First-principles data

Calculations on MoOBr₄(ads) → MoBr₄(ads) + O(ads) on hexagonal MoSi₂(10-11) (Si termination) with rev-vdW-DF2 (remark: this method puts whole depositions too far uphill; the surface itself rearranges) yield a reaction energy with each species adsorbed separately of -0.62 eV. Calculations on a pair made of a vacant O site and a vacant O site in ferroelectric orthorhombic hafnium dioxide (charge +1, spin 1/2, on the O site with 3 Hf at a mean 2.10 Å and the O site with 4 Hf at a mean 2.18 Å, about C1 symmetry, nucleus: O with 4 Hf at 2.12 to 2.29 Å, 2.12 Å from the atom with the most spin) with r2SCAN on HSE06 geometries (remark: the electron may be partly the host's own; in a test radical the isotropic part was over 25% off the all-electron value) yield a ¹⁷O isotropic hyperfine coupling constant of -11.0 MHz and an axial component of the ¹⁷O hyperfine tensor, (A∥ − A_iso)/2 of -1.88 MHz. With transition-state theory on rev-vdW-DF2//r2SCAN+rVV10 (no better than guessing on published processes), we obtain for the initial uptake of tricarbonyl(trimethylenemethane)ruthenium after the inhibitor (dimethylamino)trimethylsilane (100 Pa; a layer with a one-molecule gap in each cell wherever it stays) on bare Ru(0001) versus α-cristobalite SiO2(101) with 4.9 Si-H per nm² (precursor at 10 Pa) (remark: this method missed its lab check on sticking probabilities; first steps on ideal surfaces, not a film's selectivity; this approach missed its lab check on selectivity; uptake on H-terminated cristobalite may be too high; uptake on Ru(0001) may be too high) a log10 of the uptake rate on Ru(0001) over that on H-terminated cristobalite (150 °C) of 22.6, a log10 of the uptake rate on Ru(0001) over that on H-terminated cristobalite (250 °C) of 18.9 and a log10 of the uptake rate on Ru(0001) over that on H-terminated cristobalite (350 °C) of 16.3. Calculations on gaseous V(O)Me2⁺ (cation of: dimethyloxovanadium) with ωB97M-V//ωB97X-D3(BJ) yield a 2S+1 (ground state) of 1. Calculations on O interstitial near the amorphous SiO₂/amorphous InGaZnO₄ interface (3.0 Å from interface 2 in a-InGaZnO₄, coordinated by 1 In and 1 O in the +1 charge state and by 3 In in the -2 charge state) with HSE06 (remark: one site in one model; the glass itself may hold the carrier; includes a wider rearrangement of the stack; not converged with the cell's size; its depth differs with its charge; this method missed its lab check) yield a 0/-2 CTL referenced to the VBM of amorphous InGaZnO₄ of 2.33 eV, an E_C − E_t (0/-2, a-InGaZnO₄) of 0.30 eV, a 0/-2 CTL referenced to the VBM of amorphous SiO₂ of 3.49 eV and an E_C − E_t (0/-2, a-SiO₂) of 3.98 eV. With rev-vdW-DF2, we obtain for surface-bound CNH on silicon-terminated NiSi₂(111) (remark: this method missed its lab check) an energy of formation from CH₄(g), NH₃(g) and H₂(g) of 2.61 eV. With HISS, we obtain for the O interstitial in 4H-silicon carbide (net spin moment: 1 μB for charge -1, 0 μB for charge -2, metastable defect configuration for charge -1) (remark: one charge is never the lowest (negative U); this method missed its lab check) a (−1/−2) level relative to the valence band maximum of 1.14 eV and a (−1/−2) level's depth below the conduction band minimum of 2.55 eV. Calculations on an O atom (neighbours Ga at 1.82 Å (which has 4 O), In at 2.14 Å (4 O), In at 2.19 Å (6 O); 2.94 Å from the defect) at an O vacancy holding two H (charge 0; as two H on metals; the missing O was bonded to 2 In and 2 Zn; nearest metals In at 2.0 Å, Zn at 2.2 Å, In at 2.3 Å, Zn at 2.5 Å and Zn at 3.5 Å) in low-density a-InGaZnO₄ (ρ = 5.53 g/cm³) with HSE06 ΔSCF on r2SCAN geometries (remark: not checked against measurements; a learned potential made the glass) yield an O 1s core-level shift (CLS) from the mean O binding energy in the pristine film of -0.37 eV. Calculations on a C atom (in C12H13Ru; bonded to 2 C and Ru, and to Ru of the surface) of reacted (benzene)(1,3-cyclohexadiene)ruthenium (split into C12H13Ru (on Ru) and H (on Ru)) on clean (0001) surface of ruthenium (adsorption density 0.99 nm⁻²) with r2SCAN ΔSCF on r2SCAN+rVV10 geometries (remark: its lab check passed, but had no case like this; other products may be lower) yield an E_B(C 1s) (E_F = 0, calibrated to one experimental line) of 284.03 eV. Calculations on O vacancy in amorphous Ga–Zn–O with a cation ratio Ga:Zn of 5:1 (model 4 (174 atoms/cell), Fermi level at E_C, reservoir ½O₂) with HISS (remark: a learned potential made the glass; not checked against measurements) yield a sum of the lowest formation energy and the long-range migration barrier, charge +2 of 6.39 eV. With r2SCAN on HSE06 geometries, we obtain for a pair made of F replacing O and the H interstitial in α-quartz silicon dioxide in P3₂21, No. 154 (charge -1, spin 1/2, about C1 symmetry, nucleus: O with 2 Si at 1.60 to 1.66 Å, 1.66 Å from the atom with the most spin) (remark: this charge is never the stable one) a ¹⁷O quadrupole coupling constant of -4.52 MHz and an integrated spin magnetization in the atom's Voronoi volume of 0.088 electrons. Calculations on H-adsorbed NiSi(010) (28.3 atoms/nm² on the bare surface, Pnma setting with b shortest) (1.13 nm² surface cell) with r2SCAN+rVV10 (remark: a rebuilt layer, which a real surface needn't reach; from a provisional projection; the starting surface has a lower form) yield a mean ICOHP per H–Ni bond, added H with 2 Ni neighbours of -1.57 eV and an average H–Ni ICOBI of added H atoms coordinated to 2 Ni of 0.20. Calculations on an isolated Co⁰–Hg⁰ atom pair (lowest state found, referenced to the free atoms) with scalar-relativistic r2SCAN (remark: not checked against measurements) yield an interatomic potential energy U(r) at r = 0.8 Å of 453.3 eV and an interatomic potential energy U(r) at r = 0.9 Å of 276.3 eV. With harmonic transition-state theory on RPBE//rev-vdW-DF2, we obtain for the reaction CHCHC* → CCHC* + H* on Rh(111) precovered with 7.9 O per nm² (1.01 nm² cell) (remark: the layer rearranges into a higher form than its reference, and a lower one may exist; the search may have missed a lower arrangement of the layer) a log10 of the rate constant of the forward reaction in s⁻¹ at 200 °C of 3.1, a log10 of the rate constant of the forward reaction in s⁻¹ at 300 °C of 4.9, a log10 of the rate constant of the forward reaction in s⁻¹ at 400 °C of 6.1 and a log10 of the reverse rate coefficient in s⁻¹ per surface site at 300 °C, for unit coverages of the reacting species of 10.5. With rev-vdW-DF2, we obtain for the reaction N2* → 2 N* on Mo/N-terminated β-Mo2N(001) (remark: this method missed its lab check; the barrier may be too low, as DFT didn't follow the whole path) an E_TS − E_IS, with the adsorbed reactant as initial state of 1.47 eV and a transition-state energy relative to the gas-phase reactant of 0.02 eV. Calculations on the gas-phase reaction HMe-amd → CH3NHC(CH3)N + CH3 (HMe-amd: N,N'-dimethylacetamidine) with r2SCAN+rVV10//PBE0-D3(BJ) yield an enthalpy change for the reaction at 298 K of 294.0 kJ/mol. With r2SCAN+SOC + Boltzmann transport with a constant mean free path, we obtain for Cu2 Ga1 Sr1 in R-3m, No. 166 (at the r2SCAN equilibrium geometry) (remark: the same calculation in r2SCAN missed its lab check; the mean Hall coefficient's sign depends on the scattering that is assumed; so anisotropic that a polycrystal's value can lie far from the mean) an ordinary low-field Hall coefficient R_H for B ∥ a at 295 K (negative for electrons) of 0.621 ×10⁻¹⁰ m³/C, a 295 K low-field ordinary Hall coefficient (B along c, electrons negative, holes positive) of 2.17 ×10⁻¹⁰ m³/C and a directional mean of the ordinary Hall coefficient for ω_cτ ≪ 1 at 295 K (R_H < 0 for electrons) of 1.14 ×10⁻¹⁰ m³/C. With r2SCAN+rVV10, we obtain for pseudomorphic V on fcc Co(111) (2 monolayers) a surface work function of 5.59 eV, a minimum first-layer–substrate Co distance of 2.59 Å, a net atomic charge from Bader analysis, per first-layer atom of 0.26 e, an absolute value of the Hirshfeld-projected spin moment per atom, top layer of 0.13 μ_B and a d-band center of the top layer relative to the Fermi level of 0.71 eV. With scalar-relativistic r2SCAN, we obtain for an isolated Si⁰–Rh⁰ atom pair (lowest state found, referenced to the free atoms) (remark: not checked against measurements) an interatomic potential energy U(r) at r = 0.5 Å of 1177.5 eV, an interatomic potential energy U(r) at r = 0.6 Å of 672.0 eV, an interatomic potential energy U(r) at r = 0.7 Å of 407.0 eV, an interatomic potential energy U(r) at r = 0.8 Å of 253.8 eV, an interatomic potential energy U(r) at r = 0.9 Å of 158.1 eV and an interatomic potential energy U(r) at r = 1 Å of 96.28 eV. Calculations on polar orthorhombic (Pca21) HfO₂ with Mg on 3.12% of the cation sites and compensating vacancies on 1.56% of the O sites ((111) film, in-plane biaxial strain -2%, a single quasi-random Hf₃₁MgO₆₃ configuration) with r2SCAN+rVV10 (remark: not checked against measurements) yield an a lattice parameter of 5.178 Å, a b-axis length of 4.987 Å and a lattice parameter c of 5.022 Å. With transition-state theory on r2SCAN+rVV10, we obtain for the reaction Si-C + NH3 → Si-NH2 + H-C of one molecule with one Si-C bond in a-SiC:H (42 at.% H, Si₄₀C₄₄H₆₀) (attack at Si in 4-fold C coordination, breaking a typical 1.9 Å bond to C, which has 2 H and 2 Si nearest neighbors and bond angles of 106°, 108° and 109° with that bond) (remark: not checked against measurements; the glass is a bond-switching model; no tunnelling or back reaction) a base-10 logarithm of the ZPE-inclusive rate prefactor in s⁻¹ at 25 °C of 13.5, a common logarithm of the rate constant in s⁻¹ at T = 400 °C, given a molecule neighboring the bond of -14.6, a log10 per-bond rate (s⁻¹, equilibrated with 1 bar of gas, 400 °C) of -22.4, a base-10 logarithm of the ZPE-inclusive rate prefactor in s⁻¹ at 400 °C of 12.8, a common logarithm of the rate constant in s⁻¹ at T = 900 °C, given a molecule neighboring the bond of -3.1 and a log10 per-bond rate (s⁻¹, equilibrated with 1 bar of gas, 900 °C) of -10.5. With scalar-relativistic Hartree-Fock, we obtain for an isolated F⁰–Rh⁰ atom pair (lowest state found, referenced to the free atoms) (remark: not checked against measurements) an interatomic potential energy U(r) at r = 1.1 Å of 32.12 eV, an interatomic potential energy U(r) at r = 1.2 Å of 19.00 eV, an interatomic potential energy U(r) at r = 1.3 Å of 10.82 eV, an interatomic potential energy U(r) at r = 1.4 Å of 5.505 eV, an interatomic potential energy U(r) at r = 1.5 Å of 2.278 eV and an interatomic potential energy U(r) at r = 1.6 Å of 0.313 eV. Calculations on the gas-phase reaction Mo(NtBu)2(OiPr)2 → Mo(NtBu)2(OH)(OiPr) + propene with transition-state theory on ωB97M(2)//PBE0-D3(BJ) (remark: not checked against measurements) yield a log10 of the HPL rate constant k∞ in s⁻¹ at 200 °C of -13.3, a log10 of the HPL rate constant k∞ in s⁻¹ at 300 °C of -8.6 and a log10 of the HPL rate constant k∞ in s⁻¹ at 400 °C of -5.2. Calculations on a free-standing (-111) film of 6 cation layers cut from monoclinic (P21/c) HfO2 (bare, doped with 1 Nb for Hf and 1 N for O per 44 Å² cell, dopants in the second cation layer) with r2SCAN+rVV10 (remark: not checked against measurements) yield a shortest d(Nb–N) of 2.02 Å and an average change in bond vectors far from the dopants of 0.01 Å. Calculations on an O vacancy with added H near the interface of amorphous HfO2 on monolayer WSe2 (2.0 Å from interface 1 on the amorphous HfO₂ side) with r2SCAN+rVV10 (remark: one site in one model; the defect moves or rebonds away from this site; includes a wider rearrangement of the stack; a lower structure may be missing; not checked against measurements) yield a passivation reaction energy (negative if exothermic) exchanging atoms with H2 molecules (Fermi level at mid-gap of monolayer WSe2) of -0.54 eV. Calculations on TiO₂ (anatase, 8 f.u.) with 4 of the O sites occupied by F and 1 of the Ti sites vacant (most stable of the configurations tested, unstressed, P2 space group, axes in the ideal anatase setting with a ≤ b) with LDA (remark: not checked against measurements) yield a unit cell parameter a of 3.775 Å, a cell length b of 3.775 Å, a c of 9.259 Å, a V_cell/Z of 32.98 Å3 and a largest absolute difference between a cell angle and 90° of 0.6 degrees. With RPBE, we obtain for a single Ru adatom on two layers of pseudomorphic Cu on Co(0001) (remark: not checked against measurements; the added element's arrangement is assumed) a minimum activation energy for surface diffusion by hopping of 0.051 eV. With r2SCAN-D4/SMD//B3LYP-D4, we obtain for the rupture of the Si–N linkage upon HF₂⁻ attack on Si(OH)₃–NH₂ (a molecular model of silicon nitride) in aqueous media (with 3 extra explicit water molecules and 1 M etchant, via an associative route) (remark: this method missed its lab check; ωB97M-V's Si-N barriers are far below those from measured etch rates) an effective activation Gibbs energy at 25 °C (maximum rise above the lowest preceding minimum, reactants included) of 21.4 kJ/mol and a common logarithm of the transition-state theory (TST) rate per bond per second in 1 molar etchant at 25 °C of 9.1. With PBEsol on HSE06 geometries, we obtain for a pair made of P replacing Si and a vacant N site in beta-silicon nitride (q = -1, S = 1/2, 3-fold coordinated N site with a mean Si–N distance of 1.74 Å, approximate C1 symmetry) (remark: this charge is never the stable one) a summed spin population Σρ(N) of 0.30 electrons, a summed spin population Σρ(P) of 0.21 electrons and a summed spin population Σρ(Si) of 0.48 electrons. Calculations on the Ni adatom on Al-terminated D513 Ni2Al3(10-10) (unreconstructed surface, lowest-energy termination) with RPBE (remark: not checked against measurements; a lower form of the defect may exist) yield an effective energy of formation at 300 °C with respect to the bulk stoichiometric crystal of 0.87 eV. Calculations on an O atom (bonded to 2 In and 2 Zn; 3.83 Å from the defect) at interstitial H (charge -1; as a hydroxyl; nearest metals Zn at 2.4 Å, Ga at 2.5 Å, Zn at 2.6 Å, In at 2.8 Å and In at 3.0 Å) in amorphous phase of In-Ga-Zn-O with 5:1:6 cation stoichiometry with r²SCAN (remark: not checked against measurements; a learned potential made the glass; it may ionize in a larger cell; metals trap two of the electrons, and in HSE06 such forms are almost never as stable as charge +1; without the cell's charged background, about 0.2 eV higher per unit of positive charge; with the core hole its sign may differ) yield an O 1s XPS binding energy shift (initial-state approximation) referenced to the mean of all O sites in the defect-free film of -0.25 eV and a ΔE_B(O 1s, initial state) with respect to the same site in the defect-free cell of -0.29 eV. With r2SCAN+rVV10, we obtain for HNMe2 adsorbed on bare InP(110) (molecular adsorbate, areal density 0.68 nm⁻²) an adsorbate net charge from Bader analysis of 0.09 e and an adsorbate-induced shift of the vacuum level of -0.60 eV.